Calculated properties

| Compound | Case | Functional | Result |
|---|---|---|---|
| saddle point for the gas-phase Ta(CH$_{3}$)Cl$_{2}$I$_{2}$ + HI → TaCl$_{2}$I$_{3}$ + CH$_{4}$ protonolysis reaction | singlet path | ωB97X-D3(BJ) | incipient H–C bond distance 1.75 Å; Mayer bond order of the forming H-C bond 0.12 |
| transition state of the gas-phase protolysis Ru(CH3)Cp(CO)2 + CH3OH → Ru(CH3O)Cp(CO)2 + CH4 | singlet path, step 1 of 2 | ωB97X-D3(BJ) | H–C separation for the bond created by the reaction 1.44 Å; Mayer bond order of the new H–C bond made by the reaction 0.41 |